rearranged form of bare β-Si3N4(0001), after replacing 2 N by 3 O at 0.7 places per nm², simulation cell with a 1.50 nm² cross-section parallel to the surface; HSE06//r2SCAN+rVV10; Ev of the slab's upper half relative to E_vac: -7.11 eV; CBM of the slab's upper half vs. vacuum: -2.97 eV
initially bare AlN(10-10), after adsorbing 4.3 Cl per nm², 0.93 nm² cell; r2SCAN+rVV10 (remark: a rebuilt layer, which a real surface needn't reach); Ev of the slab's upper half relative to E_vac: -6.36 eV; CBM of the slab's upper half vs. vacuum: -4.24 eV
originally bare m-HfO2(-111) slab with 6.9 S atoms/nm² substituted on O sites, simulation cell with a 1.31 nm² cross-section parallel to the surface; HSE06//r2SCAN+rVV10 (remark: a rebuilt layer, which a real surface needn't reach); Ev of the slab's upper half relative to E_vac: -7.49 eV; CBM of the slab's upper half vs. vacuum: -3.77 eV